First-principles data

compound; symmetry; functional; result
Rb2LiAlF6; Fm-3m; PBEsol, of the electrons alone, at long wavelengths; "optical refractive index 1.489; refractive index anisotropy (Δn) 0.000"
ThBeSi; I4_1md; PBEsol; volume 18.6 A^3/atom
NaAuTe2; P21/c; HSE06; theoretical Eg 0.08 eV
barium zinc fluoride; Cmc2_1; r²SCAN; formation energy per atom -3.41 eV/atom